First-principles data

[revPBE+D3(BJ)] KNaSe in F-43m, As-for-Se substitution, 1 in every 8 substituted: net spin moment of the cell = 1 μB, largest spin moment on one atom = 0.325 μB
[DFT (LDA)] ordered Sn0.5Ge0.5HfO3, Nb-for-Hf substitution in a sheet, 1 in every 6 substituted: net spin moment of the cell = 1 μB, largest spin moment on one atom = 0.517 μB